{"compound": "rhombohedral Sr₂CaMoO₆", "space_group": "R3", "method": "DFT (r2SCAN)", "formation energy from the elements [eV/atom]": -2.9}